We ran r²SCAN on Na₂CaMn₂GeV₂O₁₂ (space group I4₁/acd) and found that its shear modulus is 59 GPa and its Young's modulus is 148 GPa.